DFT results

Within r2SCAN, LaAcB₄C₂(101̄4) surface [R3̄m] is found to have a surface energy γ of 1.10 J m-2.

Within r2SCAN+rVV10, Pa₂GeSe(001) surface [I4₁/amd] is found to have a surface energy γ of 1.26 J m-2.